Calculated properties

Crystal, Space group, Theory, Result
YCuSe₂, "P2/m, #10", r²SCAN, volume 23.1 Å³/atom
Ge4SnTe5, R-3m, rev-vdW-DF2, hole mass (harmonic mean over directions) 0.045 m_e